Computed values

Task: estimate the DD-r²SCANH with spin-orbit coupling result for Ba$_2$ZnO$_3$ [C2/c, no. 15].
Answer: bandgap difference (lowest direct − fundamental, DD-r2SCANH) 0.02 eV

Q: What does DD-r²SCANH give for NaMgBO$_3$ [C2/c, no. 15]?
A: The bandgap difference (lowest direct − fundamental, DD-r2SCANH) is 0.00 eV.